{"compound": "polar o-HfO₂ with 3.12% of the cations replaced by Mg and 1.56% of the O sites left vacant as compensation", "system": "in-plane lattice fixed to the polar phase's (111) plane at -3% biaxial strain, most stable orientation of this phase, one Hf₃₁MgO₆₃ special quasirandom structure", "method": "GGA-PBEsol", "remark": "not checked against measurements", "energy relative to the polar orthorhombic Pca2_1 film [meV per formula unit]": 0.0}
{"compound": "polar o-Hf₀.₅Zr₀.₅O₂ with 6.25% of the cations replaced by Sc and 1.56% of the O sites left vacant as compensation", "system": "in-plane lattice fixed to the polar phase's (001) plane at +3% biaxial strain, most stable orientation of this phase, one Hf₁₅Zr₁₅Sc₂O₆₃ special quasirandom structure", "method": "r²SCAN", "remark": "not checked against measurements", "energy relative to the polar orthorhombic Pca2_1 film [meV per formula unit]": -24.6}
{"compound": "antipolar Pbca-ZrO₂ with 6.25% of the host cations replaced by gadolinium and 1.56% of the oxygen sites left vacant to compensate", "system": "in-plane lattice fixed to the polar phase's (111) plane at +1% biaxial strain, most stable orientation of this phase, one Zr₃₀Gd₂O₆₃ special quasirandom structure", "method": "HSE06 on r2SCAN+rVV10 geometries", "remark": "not checked against measurements", "energy relative to the polar orthorhombic Pca2_1 film [meV per formula unit]": 0.3}
{"compound": "titanium-doped tetragonal-phase HfO₂ (P42/nmc), doping level 6.25% of cation sites", "system": "in-plane lattice fixed to the polar phase's (111) plane at -3% biaxial strain, most stable orientation of this phase, one Hf₃₀Ti₂O₆₄ special quasirandom structure", "method": "r²SCAN", "remark": "the same calculation in r2SCAN+rVV10 missed its lab check; the tetragonal cell is distorted, and is tetragonal only on average", "energy relative to the polar orthorhombic Pca2_1 film [meV per formula unit]": -24.2}